Simulation summary

- reaction AlH(N(CH3)2)2* → Al(N(CH3)2)2* + H* on Al-terminated Al3Ta(110): optB88-vdW//rev-vdW-DF2 (remark: this method puts whole depositions too far uphill) reaction energy (each species adsorbed separately) 0.80 eV
- Rh6LaGe4 in No. 187, r2SCAN structure: r2SCAN with spin–orbit coupling ballistic conductance per area (across the (0001) plane) 0.398 ×10¹⁵ S/m², ballistic conductance per area (across the (10-10) plane) 0.309 ×10¹⁵ S/m², ballistic conductance per area (across the (11-20) plane) 0.310 ×10¹⁵ S/m², ballistic conductance per area (across the (10-11) plane) 0.364 ×10¹⁵ S/m²
- bilayer of WSSe (S-W-Se from the bottom) on WSSe (Se-W-S from the bottom) in AbA AbA stacking, sites lettered from the bottom, anions in capitals: rev-vdW-DF2 (remark: not checked against measurements; sensitive to the choice of valence shells) energy relative to AbA BcB stacking 75.06 meV per unit cell, interlayer spacing between the facing atomic planes 3.634 Å
- the 180° domain wall on (11-20) in wurtzite GaN, the armchair inversion boundary, at -2% biaxial strain across the polar axis: r2SCAN+rVV10 mean bond length of Ga (inside a domain) 1.924 Å, mean bond length of Ga (at the wall) 1.917 Å, mean bond length of Ga (at the moving wall's transition state) 1.912 Å
- a-InGaZnO (In:Ga:Zn = 5:1:3), Zn atom (bonded to 4 O; 3.93 Å from the defect) at an O vacancy (charge +2; the missing O was bonded to 2 In, 1 Ga and 1 Zn; nearest metals In at 2.3 Å, In at 2.3 Å, Zn at 2.5 Å, Ga at 2.9 Å and In at 3.3 Å): HSE06 on r2SCAN geometries (remark: such values missed their lab check; a learned potential made the glass; the structure isn't a minimum in HSE06; includes a lasting rearrangement of the glass) quadrupole coupling C_Q of ⁶⁷Zn 25.5 MHz
- Mo(NH2)Br* dissociation to Mo(NH)Br* and H* on the Mo/N termination of β-Mo2N(001): harmonic transition-state theory on r2SCAN+rVV10//rev-vdW-DF2 (remark: the same calculation in rev-vdW-DF2 missed its lab check on barriers; the program warned about an electronic state) log10 of the forward rate constant in s⁻¹ (200 °C) 2.0, log10 of the forward rate constant in s⁻¹ (300 °C) 4.0, log10 of the forward rate constant in s⁻¹ (400 °C) 5.4
- amorphous organosilicate dielectric (SiCOH) averaging 0.33 methyl groups per silicon atom (simulated as Si30C10O55H30), reaction Si-CH3 + HF → Si-F + CH4 of one molecule with one Si-CH3 bond, at one 1.84 Å bond picked for a low transition state, with the attacked Si bonded to 3 O and 1 C, and the leaving C to 3 H and 1 Si at angles of 110°, 111° and 112° to the bond, with the molecule beside it, before it reacts: r2SCAN+rVV10 (remark: the glass is a bond-switching model) Bader charge of the attacked Si 3.15 e, Bader charge of the leaving C -0.81 e, Bader charge of the molecule's F -0.80 e, Bader charge of the transferred H 0.75 e
- NH3 adsorbed on a bare GaSb(110) slab, coverage 0.63 per nm², intact: r2SCAN+rVV10 (remark: this method missed its lab check) adsorption energy (negative if bound) -1.22 eV
- AlAuCa in No. 62, r2SCAN structure, axes b < a < c: DFT (PBEsol) product ρλ of resistivity and mean free path (constant mean free path, along a) 25.2 ×10⁻¹⁶ Ω m², product ρλ of resistivity and mean free path (constant mean free path, along b) 16.3 ×10⁻¹⁶ Ω m², product ρλ of resistivity and mean free path (constant mean free path, along c) 19.8 ×10⁻¹⁶ Ω m², product ρλ of resistivity and mean free path (constant mean free path, from the conductivity's mean over directions) 19.8 ×10⁻¹⁶ Ω m²
- 3C-carborundum in No. 216, missing Si atom (V_Si), 3C polytype, charge -1, spin 3/2, about Td symmetry, nucleus: Si with 4 C at 1.88 to 1.89 Å, 3.58 Å from the atom with the most spin, mean of 6 alike: PBEsol on HSE06 geometries (remark: the isotropic part lacks core polarization) isotropic ²⁹Si hyperfine coupling a 0.41 MHz, axial ²⁹Si hyperfine coupling b (A∥ = a + 2b) -0.12 MHz
- sinoite (disilicon dinitride oxide), substitutional Al impurity at the Si site (Al_Si), charge +1, spin 1, about C1 symmetry, nucleus: Si with 1 O at 1.60 Å and 3 N at 1.70 to 1.77 Å, 1.77 Å from the atom with the most spin: hybrid DFT (HSE06) (remark: the isotropic part lacks core polarization) principal ²⁹Si hyperfine value (smallest in size) 13.0 MHz, principal ²⁹Si hyperfine value (middle in size) 13.3 MHz, principal ²⁹Si hyperfine value (largest in size) 13.9 MHz
- Cl on O's site in amorphous In-Ga-Zn oxide (In:Ga:Zn = 4:1:1), at an O site originally bonded to In at 2.12 Å, In at 2.15 Å, In at 2.17 Å, In at 2.20 Å, Fermi level at the conduction band minimum, against ½Cl2 and ½O2: HSE06 (relaxed in HSE06) (remark: a learned potential made the glass; not checked against measurements; one site in one model) formation energy (charge +1) 2.05 eV